gas-phase oxidative addition Rh(C2H4)Cp + CH3CH2I → Rh(C2H4)(C2H5)CpI by ωB97M-V//ωB97X-D3(BJ) -> κ_Eckart (highest TS, 100 °C) 1.1, κ_Eckart (highest TS, 200 °C) 1.1, κ_Eckart (highest TS, 300 °C) 1, κ_Eckart (highest TS, 400 °C) 1
O_Ir defect 2.3 Å beneath the Al/Ir-terminated (110) surface of IrAl, optimized geometry has O off its nominal site by rev-vdW-DF2 (remark: this method missed its lab check on pure metals; metastable, as the impurity lies over 1 eV lower away from the site) -> E_sub (O from H2O(g) − H2(g), Ir to Ir(s)) 1.93 eV, segregation energy relative to the equivalent site 4.4 Å below the surface (negative if this site is favored) -0.30 eV